Pd3Pt4TiSi8 [Pm], Ru on the Pt site (RuPt) (site 3 of 4), 1 out of 8; r²SCAN; density of electronic states g(E) within roughly 0.4 eV on either side of the Fermi level: 0.350 states/eV per atom